compound & system & functional & remark & energy of the transition state relative to the gas-phase reactant [eV] \\
\hline
HCHO(ads) → CH$_{2}$(ads) + O(ads) on Ru(0001) at a PF$_{3}$ precoverage of 2.9 nm⁻² & supercell area of 1.02 nm² & rev-vdW-DF2 & this method missed its lab check on clean surfaces' barriers; any barrier to entering the layer is left out & -0.56 \\
the reaction HCHO* → CH2* + O* on Ir(111) precovered with 1.9 (MeCp) per nm² & 1.61 nm² cell & optB88-vdW//rev-vdW-DF2 & the same calculation in rev-vdW-DF2 missed its lab check on clean surfaces' barriers; any barrier to entering the layer is left out & -0.01 \\
SiH$_{2}$Cl$_{2}$* → SiHCl$_{2}$* + H* on Co/Si-terminated CoSi(100) with 2.6 acac per nm² & 1.56 nm² cell, acac: acetylacetonate & rev-vdW-DF2 & this method missed its lab check on clean surfaces' barriers; any barrier to entering the layer is left out & -0.26 \\
the reaction AlH(CH3)2* → AlH(CH3)* + CH3* on Al/Ni-terminated NiAl(110) precovered with 2.4 (Cp) per nm² & 1.64 nm² cell & optB88-vdW//rev-vdW-DF2 & the same calculation in rev-vdW-DF2 missed its lab check on clean surfaces' barriers; the search may have missed a lower arrangement of the layer; any barrier to entering the layer is left out & -1.06 \\